First-principles data

[r²SCAN on HSE06 geometries] hafnon (hafnium silicate), Sb-on-Hf substitution (SbHf), charge -2, spin 1/2, about D2d symmetry, nucleus: Sb with 4 O at 2.25 Å, part of the defect and with the most spin (remark: this charge is never the stable one; the isotropic part lacks core polarization; in a test radical the isotropic part was over 25% off the all-electron value): isotropic ¹²¹Sb hyperfine coupling a = -1170 MHz, axial ¹²¹Sb hyperfine coupling b (A∥ = a + 2b) = 595 MHz
[HSE06 ΔSCF on r²SCAN+rVV10 geometries] clean GaN(101̄0) surface, S atom (bonded to H and C, and to Ga of the surface) of intact adsorbed EtSH, θ = 1.01 nm⁻² (remark: not checked against measurements; at best metastable, as a reacted form is lower): core-level S 2p3/2 binding-energy shift (relative to S bonded to H and C in gaseous EtSH) = 0.27 eV
[harmonic transition-state theory on rev-vdW-DF2] reaction Si2Cl6* → 2 SiCl3* on Si-terminated tetragonal MoSi2(112) precovered with 3.2 PF3 per nm², lateral cell area: 1.24 nm² (remark: this method missed its lab check on clean surfaces' barriers; a lower path may have been missed; only an estimate, as no saddle converged; may be too fast, as any rise to the separated fragments isn't counted): log10 of the reaction probability per collision from the gas (300 °C, if the layer doesn't block it) = -4.9
[DFT-r2SCAN] TaP [I41md], free-standing 0.57 nm thick (001) film, 4 atomic layers, unlike faces with the top one Ta-terminated, with 9 O atoms/nm² adsorbed in an ordered layer on the top face: height of O above the film's highest atom = 1.06 Å, shortest distance from adsorbed O to Ta = 1.97 Å
[DFT-r2SCAN] excess Rh atom in non-crystalline Nb₂O₅, charge: +3, configurational average over supercells (remark: not checked against measurements; a learned potential made the glass): barrier to migrate 10 Å from its lowest site = 2.61 eV
[r²SCAN + Boltzmann transport] B1 tantalum carbide (remark: this method missed its lab check; the phonons aren't converged): phonon-limited resistivity at 295 K = 21.0 μΩ cm, phonon-limited resistivity at 373 K = 27.2 μΩ cm
[transition-state theory on r²SCAN+rVV10] hydrogenated a-SiCN containing 21 atom % H (Si₄₆N₃₂C₂₆H₂₈ supercell), reaction Si-H + HBr → Si-Br + H2 of one molecule with one Si-H bond, r(Si–H) = 1.49 Å, one bond chosen for a low product energy, attacked SiH_1N_2C_1, leaving HSi_1 (remark: not checked against measurements; the glass is a bond-switching model; this glass's gap and easiest reactions may be those of defects; no tunnelling or back reaction): log10 of the rate constant in s⁻¹ (once the molecule is beside the bond, 400 °C) = 3.8, log10 of the rate per bond in s⁻¹ (in equilibrium with the gas at 1 bar, 400 °C) = -3.0, log10 of the rate constant in s⁻¹ (once the molecule is beside the bond, 900 °C) = 7.5, log10 of the rate per bond in s⁻¹ (in equilibrium with the gas at 1 bar, 900 °C) = 0.6
[r²SCAN with half a core hole] amorphous mixed oxide of indium, gallium and zinc in the atomic proportions 2:1:3, O atom (of a hydroxyl; neighbours Zn at 2.01 Å (which has 4 O), Ga at 2.19 Å (5 O), In at 2.21 Å (6 O); H at 0.980 Å; 0.98 Å from the defect) at interstitial H (charge +1; as a hydroxyl; nearest metals Zn at 2.3 Å, In at 2.3 Å, Zn at 2.4 Å, Ga at 2.7 Å and Zn at 3.0 Å), 1 eV smearing, energy calibration from the experimental ZnO peak position (remark: such values missed their lab check; a learned potential made the glass): onset of the O K-edge absorption (where the cross-section reaches 0.25 Mb) = 533.42 eV, centroid of the O K-edge absorption (over 528 to 548 eV) = 540.24 eV, peak energy of the O K-edge absorption (1st of 2 peaks) = 536.1 eV, peak energy of the O K-edge absorption (2nd of 2 peaks) = 541.7 eV
[optB88-vdW//rev-vdW-DF2] elementary step CHCCHO* + * → CHCCH* + O* on Rh(100) (remark: not checked against measurements): reaction energy (each species adsorbed separately) = 0.20 eV
[r²SCAN+rVV10//rev-vdW-DF2] Hf(NH₂)F₃(ads) on HfN(100) with Hf/N termination (remark: the same calculation in rev-vdW-DF2 missed its lab check): formation energy (against Hf(s), HF(g), NH3(g) and H2(g)) = -9.71 eV
[DFT-r2SCAN] Sb:MgZnO₂ (Pmc2₁) at [Sb] = 6.6×10²⁰ cm⁻³, i.e. 3.12% of the Zn sites, ordered-alloy crystal, periodically repeated neutral dopant, fixed undoped r2SCAN cell, mirror-only (m) site, no spin–orbit coupling (remark: not checked against measurements; another form is close in energy, and other methods may prefer it): shift of the valence band edge on doping (aligned at the host's cores) = -0.016 eV, spectral weight kept by the valence band edge = 94 %, share of the valence band edge on Sb = 0.0 %, shift of the conduction band edge on doping (aligned at the host's cores) = 0.225 eV, spectral weight kept by the conduction band edge = 80 %, share of the conduction band edge on Sb = 6.4 %
[HSE06 ΔSCF] SiO₂/Si(001) (model 3), O atom (bonded to 2 Si at 1.65 to 1.68 Å with an angle of 129°; 4.0 Å from the defect's centre; 0.1 Å into the Si from the interface) at a Si vacancy (charge -2; 3.4 Å into the Si from the interface) in a stack (remark: atoms' shifts narrowly missed their lab check; one small model of the interface; includes this model's interface dipole): core-level O 1s binding-energy shift (relative to the mean line inside the amorphous SiO2 without the defect) = -2.46 eV
[rev-vdW-DF2] free-standing 1T-PtSe₂ ML with CO in place of one Se atom: most stable charge with Fermi level in mid gap = 0.00 e
[DFT-r2SCAN] cubic ScAl [#221], freestanding (100) thin film (t = 0.84 nm), 5 atomic layers, Al-terminated on both sides, T = 300 K, transport along [011] (remark: not checked against measurements): ballistic conductance per width (Fermi level shifted by -0.2 eV) = 6.02 G₀/nm, ballistic conductance per width (Fermi level shifted by -0.1 eV) = 5.90 G₀/nm, ballistic conductance per width (Fermi level shifted by +0.1 eV) = 4.85 G₀/nm, ballistic conductance per width (Fermi level shifted by +0.2 eV) = 4.06 G₀/nm
[harmonic transition-state theory on rev-vdW-DF2] decomposition of CH₄* to CH₃* + H* on Al/Sc-terminated Al₃Sc(111) preloaded with 8.6 CH₃/nm², lateral cell area: 1.16 nm² (remark: this method missed its lab check on clean surfaces' barriers): log10 of the forward rate constant in s⁻¹ (200 °C) = -9.8, log10 of the forward rate constant in s⁻¹ (300 °C) = -6.4, log10 of the forward rate constant in s⁻¹ (400 °C) = -3.9, log10 of the backward rate constant in s⁻¹ (300 °C, per site at unit coverages) = 4.1, log10 of the reaction probability per collision from the gas (300 °C, if the layer doesn't block it) = -17.8
[RPBE on rescaled r²SCAN geometries] one chlorine atom introduced into the amorphous Al₆₀Ti₄₀ structure, in one cell, at the most stable site, with nearby atoms Ti 2.31, Ti 2.36, Ti 2.40, Ti 2.43, Al 2.57 Å away, without zero-point energy (remark: not checked against measurements; the glass itself settled at a site, which makes this unsure; a most stable site has a host atom moved to another place, and a lower one may have been missed; a learned potential made the glass): solution energy at the most stable site (per atom, from Cl2 gas) = -0.35 eV
[LDA on r²SCAN+rVV10 geometries] shorted PbTiO₃-based FeCAP (P4mm phase, (001) orientation) with Cu(001) electrodes, TiO₂-terminated bottom, PbO-terminated top, 16 cation monolayers, fcc Cu electrodes strained to match the film, abrupt single-domain supercell, polarization pointing toward the top electrode (remark: the same calculation in HSE06 missed its lab check; the electrode is strained by up to 8.7%; a band edge is near the Fermi level in r2SCAN+rVV10, so carriers may spill into the film): electron barrier (interface that the polarization points away from) = 0.77 eV, electron barrier (interface that the polarization points toward) = 0.07 eV, hole barrier (interface that the polarization points away from) = 0.85 eV, hole barrier (interface that the polarization points toward) = 1.55 eV
[optB86b-vdW on r²SCAN geometries] cubic titanium nitride [#225], Hf-on-Ti substitution (HfTi), chemical potentials bounded by the elemental phases or spontaneous vacancy formation, competing compounds not considered (remark: not checked against measurements): solution energy (Ti-rich, Hf from bulk Hf) = -0.55 eV, solution energy (N-rich, Hf from bulk Hf) = -3.06 eV
[binary-encounter-Bethe (BEB) theory on G0W0 levels//ωB97X-D3(BJ)] gaseous GaMe2(O2CH), name: (formato)dimethylgallium (remark: this method missed its lab check): peak total electron-impact ionization cross section = 14.4 Å²
[rev-vdW-DF2] β-Si₃N₄(0001) surface with 6.0 OH/nm² and 6.0 NH/nm², ordered monolayer of the aminosilane C10H16F9NSi (O-H* + R-SiMe2(NMe2) → O-SiMe2R* + HNMe2, R = 1H,1H,2H,2H-perfluorohexyl), molecular coverage 2 nm⁻², 1 per periodic cell (remark: this kind of calculation missed its lab check; such tilts were far too large): tilt of the tails from the surface normal = 36 degrees
[r²SCAN with semicore states] gallium zinc oxide (amorphous, 5 Ga per 1 Zn), O atom (bonded to 2 Ga and 1 Zn at 1.85 to 2.00 Å) (the lower in coupling of 2 such), sample 7, generated by quenching, no defect introduced (remark: such values missed their lab check; a learned potential made the glass): quadrupole coupling C_Q of ¹⁷O = 5.16 MHz
[PBE0-D4//rev-vdW-DF2] gaseous GaC7H16N in the saturated vapor over solid Ga2(C5H10N)2(Me)4 (C5H10N has SMILES [NH-]C1CCCC1), molecular crystal, space group P21, hypothetical packing copied from the Al analogue (remark: the same calculation in rev-vdW-DF2 missed its lab check on differences between like compounds; melting and decomposition are ignored; this method overstates metal-organics' vapor pressures, on average over tenfold): mole fraction (at the temperature where the vapor pressure is 1 Torr) = 5.6e-07
[HSE06 on r²SCAN geometries] gallium zinc oxide (amorphous, 1 Ga per 2 Zn), O atom (bonded to 2 Ga and 1 Zn; 3.37 Å from the defect) at interstitial H (charge +1; as a hydroxyl; nearest metals Zn at 2.3 Å, Zn at 2.4 Å, Ga at 2.5 Å, Zn at 2.8 Å and Zn at 3.0 Å) (remark: such values missed their lab check; a learned potential made the glass): quadrupole coupling C_Q of ¹⁷O = 5.62 MHz
[rev-vdW-DF2] Si/Ti-terminated TiSi(210) with one Ti atom 3.1 Å below the surface replaced by As, cell axes ordered b < c < a, As displaced from the lattice site after relaxation: height of As above the clean surface's top atoms = -2.26 Å, displacement of As from the lattice site = 1.03 Å, distance from As to the nearest Si = 2.45 Å, distance from As to the nearest Ti = 2.50 Å, Bader charge of As = -0.75 e, largest displacement of a host atom = 0.80 Å
[DFT-r2SCAN] indium gallium oxide (amorphous, 2 In per 1 Ga), O atom (neighbours In at 2.11 Å (which has 6 O), In at 2.13 Å (5 O), In at 2.23 Å (5 O), In at 2.25 Å (6 O)), sample 5, generated by quenching, no defect introduced (remark: not checked against measurements; a learned potential made the glass): initial-state O 1s binding-energy shift (relative to its element's mean in the defect-free film) = 0.12 eV
[rev-vdW-DF2] AlI₃* → AlI₂* + I* on Al/Ni-terminated NiAl(110) with 8.5 preadsorbed CO per nm², lateral cell area: 0.94 nm² (remark: this method missed its lab check on clean surfaces' barriers; any barrier to entering the layer is left out): energy of the transition state relative to the gas-phase reactant = 0.15 eV
[rev-vdW-DF2//r²SCAN+rVV10] EtSH adsorbed on α-cristobalite SiO2(101) with 4.9 NH2 per nm², associative (non-dissociative) adsorption at 0.61 nm⁻² (remark: not checked against measurements; the surface is metastable, as it has a lower form): adsorption energy (negative if bound) = -0.47 eV
[transition-state theory on r²SCAN+rVV10] La₂Si₂O₇ with an amorphous structure, reaction La-O + H2S → La-SH + H-O of one molecule with one La-O bond, for one 2.41 Å bond chosen for a low-energy transition state, attacked La bonded to 7 O, leaving O bonded to 1 Si and 2 La at 97° and 121° to that bond (remark: not checked against measurements; a learned potential made the glass; other bonds change too; includes the molecule's move from another atom, where it may react more easily; the attacked bond doesn't fully break; no tunnelling or back reaction): log10 of the prefactor in s⁻¹ (including the zero-point term, 25 °C) = 13.6, log10 of the prefactor in s⁻¹ (including the zero-point term, 400 °C) = 13.0, log10 of the prefactor in s⁻¹ (including the zero-point term, 900 °C) = 12.8
[DD-r²SCAN] sinoite (disilicon dinitride oxide), Fe-on-Si substitution (FeSi), total spin moment of 3 μB in the +1 charge state and 4 μB in the 0 charge state (remark: the spin is unsure; from an extrapolated curve; such barriers missed their lab check, and real ones can be far lower): classical capture barrier from the configuration-coordinate curves (hole capture at charge 0) = 0.01 eV
[CCSD(T)//ωB97X-D3(BJ)] reaction of SiHCl(CH₃)₂ with HCl to form SiHCl₂CH₃ and CH₄ in the gas phase (remark: the same calculation in ωB97M-V missed its lab check on activation energies): activation enthalpy at 298 K (from separated reactants, singlet path) = 164.3 kJ/mol
[RPBE on r²SCAN+rVV10 geometries] short-circuited Ru(0001)/wurtzite Al₀.₆₇Sc₀.₃₃N(0001)/Ru(0001) capacitor, 8 cation planes thick, ordered alloy with zigzag chains of the rarer cation, hcp Ru strained to fit the film, abrupt single-domain model, with 1/3 N added for each outermost cation at its top interface, polarized away from the top interface (remark: not checked against measurements): shift of the top interface's electron barrier from the stoichiometric interface's = 0.50 eV
[PBEsol ΔSCF on r²SCAN+rVV10 geometries] hydroxylated m-ZrO₂(1̄11) slab with 4.5 bridge-bonded OH per nm² of surface, C atom (in C4H12HfN2; bonded to 3 H and N; one of 4 alike) of the adsorbed product of the step O-H* + O-Hf(NMe2)3* → (O)2Hf(NMe2)2* + HNMe2 (earlier: Hf(NMe2)4 binds at O-H and loses NMe2 as HNMe2), θ = 0.75 nm⁻² (remark: its lab check passed, but had no case like this; the product may have lower forms): core-level C 1s binding energy (from the vacuum level of the adsorbate-free surface, calibrated to one measured line) = 290.06 eV